Task: estimate the HSE06 with spin–orbit coupling result for hole carriers in Cu4Na2S3 (C2/m).
Answer: Seebeck coefficient at 600 K (doping 1e+18 per cm³) 581 μV/K, Seebeck coefficient at 600 K (doping 1e+19 per cm³) 384 μV/K, Seebeck coefficient at 600 K (doping 1e+20 per cm³) 196 μV/K and Seebeck coefficient at 600 K (doping 1e+21 per cm³) 46 μV/K

Q: What does r2SCAN with spin–orbit coupling give for free carriers (electrons) in MoN2 (P-6m2) (remark: The undoped crystal's own electrons and holes change the coefficient by 10 μV/K or more up to 10¹⁸ per cm³ at 900 K, and the second set's often at heavier doping and lower temperature too. Those values hang on the gap, and on giving electrons and holes the same relaxation time. r2SCAN usually makes a gap too narrow. HSE06 gives these bands a gap of 1.17 eV)?
A: The Seebeck coefficient at 600 K (doping 1e+18 per cm³) is -674 μV/K, the Seebeck coefficient at 600 K (doping 1e+19 per cm³) is -477 μV/K, the Seebeck coefficient at 600 K (doping 1e+20 per cm³) is -291 μV/K and the Seebeck coefficient at 600 K (doping 1e+21 per cm³) is -154 μV/K.

Q: What does HSE06 with spin–orbit coupling give for hole carriers in VSc3O7 (C2221)?
A: The Seebeck coefficient at 600 K (doping 1e+18 per cm³) is 699 μV/K, the Seebeck coefficient at 600 K (doping 1e+19 per cm³) is 501 μV/K, the Seebeck coefficient at 600 K (doping 1e+20 per cm³) is 310 μV/K and the Seebeck coefficient at 600 K (doping 1e+21 per cm³) is 153 μV/K.

Task: estimate the r2SCAN with spin–orbit coupling result for holes in CaMgTe2 (R-3m).
Answer: Seebeck coefficient at 600 K (doping 1e+18 per cm³) 568 μV/K, Seebeck coefficient at 600 K (doping 1e+19 per cm³) 372 μV/K, Seebeck coefficient at 600 K (doping 1e+20 per cm³) 192 μV/K and Seebeck coefficient at 600 K (doping 1e+21 per cm³) 61 μV/K

Q: What does HSE06 with spin–orbit coupling give for holes in Hf2Pt2InSb (I-42d)?
A: The Seebeck coefficient at 600 K (doping 1e+18 per cm³) is 618 μV/K, the Seebeck coefficient at 600 K (doping 1e+19 per cm³) is 420 μV/K, the Seebeck coefficient at 600 K (doping 1e+20 per cm³) is 229 μV/K and the Seebeck coefficient at 600 K (doping 1e+21 per cm³) is 78 μV/K.

Task: estimate the HSE06 with spin–orbit coupling result for electrons in Ba2ZnBi2 (Ibam).
Answer: Seebeck coefficient at 600 K (doping 1e+18 per cm³) 26 μV/K, Seebeck coefficient at 600 K (doping 1e+19 per cm³) 19 μV/K, Seebeck coefficient at 600 K (doping 1e+20 per cm³) -50 μV/K and Seebeck coefficient at 600 K (doping 1e+21 per cm³) -65 μV/K

Task: estimate the HSE06 with spin–orbit coupling result for hole carriers in BaSb2B2O7 (R32).
Answer: Seebeck coefficient at 600 K (doping 1e+18 per cm³) 614 μV/K, Seebeck coefficient at 600 K (doping 1e+19 per cm³) 416 μV/K, Seebeck coefficient at 600 K (doping 1e+20 per cm³) 225 μV/K and Seebeck coefficient at 600 K (doping 1e+21 per cm³) 72 μV/K

Task: estimate the r2SCAN with spin–orbit coupling result for free carriers (electrons) in ThOSe (P4/nmm).
Answer: Seebeck coefficient at 600 K (doping 1e+18 per cm³) -506 μV/K, Seebeck coefficient at 600 K (doping 1e+19 per cm³) -310 μV/K and Seebeck coefficient at 600 K (doping 1e+20 per cm³) -133 μV/K

Task: estimate the r2SCAN with spin–orbit coupling result for electrons in ZrTi2O6 (Cm).
Answer: Seebeck coefficient at 600 K (doping 1e+18 per cm³) -728 μV/K, Seebeck coefficient at 600 K (doping 1e+19 per cm³) -530 μV/K, Seebeck coefficient at 600 K (doping 1e+20 per cm³) -333 μV/K and Seebeck coefficient at 600 K (doping 1e+21 per cm³) -144 μV/K

Q: What does r2SCAN with spin–orbit coupling give for holes in CaGa2As2 (R-3m) (remark: The undoped crystal's own electrons and holes change the coefficient by 10 μV/K or more up to 10¹⁹ per cm³ at 600 K and up to 10¹⁹ at 900 K, and the second set's often at heavier doping and lower temperature too. Those values hang on the gap, and on giving electrons and holes the same relaxation time. r2SCAN usually makes a gap too narrow. HSE06 gives these bands a gap of 0.38 eV)?
A: The Seebeck coefficient at 600 K (doping 1e+18 per cm³) is 75 μV/K, the Seebeck coefficient at 600 K (doping 1e+19 per cm³) is 158 μV/K and the Seebeck coefficient at 600 K (doping 1e+20 per cm³) is 65 μV/K.

Task: estimate the r2SCAN with spin–orbit coupling result for hole carriers in GaCdPS (R3m).
Answer: Seebeck coefficient at 600 K (doping 1e+18 per cm³) 605 μV/K, Seebeck coefficient at 600 K (doping 1e+19 per cm³) 408 μV/K, Seebeck coefficient at 600 K (doping 1e+20 per cm³) 219 μV/K and Seebeck coefficient at 600 K (doping 1e+21 per cm³) 84 μV/K

Task: estimate the r2SCAN with spin–orbit coupling result for electrons in LiErO2 (I41/amd).
Answer: Seebeck coefficient at 600 K (doping 1e+18 per cm³) -486 μV/K, Seebeck coefficient at 600 K (doping 1e+19 per cm³) -291 μV/K and Seebeck coefficient at 600 K (doping 1e+20 per cm³) -120 μV/K

Task: estimate the HSE06 with spin–orbit coupling result for hole carriers in ZnSrOTe (P63mc).
Answer: Seebeck coefficient at 600 K (doping 1e+18 per cm³) 523 μV/K, Seebeck coefficient at 600 K (doping 1e+19 per cm³) 327 μV/K, Seebeck coefficient at 600 K (doping 1e+20 per cm³) 144 μV/K and Seebeck coefficient at 600 K (doping 1e+21 per cm³) 37 μV/K

Task: estimate the r2SCAN with spin–orbit coupling result for free carriers (electrons) in pyrite-type PdSb2 (remark: The undoped crystal's own electrons and holes change the coefficient by 10 μV/K or more up to 10²¹ per cm³ at 300 K, up to 10²¹ at 600 K and up to 10²¹ at 900 K, and the second set's often at heavier doping and lower temperature too. Those values, of which some even have their sign reversed, hang on the overlap, and on giving electrons and holes the same relaxation time. HSE06 gives these bands no gap).
Answer: Seebeck coefficient at 600 K (doping 1e+18 per cm³) 28 μV/K, Seebeck coefficient at 600 K (doping 1e+19 per cm³) 28 μV/K, Seebeck coefficient at 600 K (doping 1e+20 per cm³) 28 μV/K and Seebeck coefficient at 600 K (doping 1e+21 per cm³) 10 μV/K

Task: estimate the r2SCAN with spin–orbit coupling result for free carriers (electrons) in AgTeO3 (P21/m).
Answer: Seebeck coefficient at 600 K (doping 1e+18 per cm³) -656 μV/K, Seebeck coefficient at 600 K (doping 1e+19 per cm³) -458 μV/K, Seebeck coefficient at 600 K (doping 1e+20 per cm³) -261 μV/K and Seebeck coefficient at 600 K (doping 1e+21 per cm³) -82 μV/K

Task: estimate the HSE06 with spin–orbit coupling result for electrons in ilmenite-type TiSnO3 (R-3).
Answer: Seebeck coefficient at 600 K (doping 1e+18 per cm³) -787 μV/K, Seebeck coefficient at 600 K (doping 1e+19 per cm³) -589 μV/K, Seebeck coefficient at 600 K (doping 1e+20 per cm³) -390 μV/K and Seebeck coefficient at 600 K (doping 1e+21 per cm³) -190 μV/K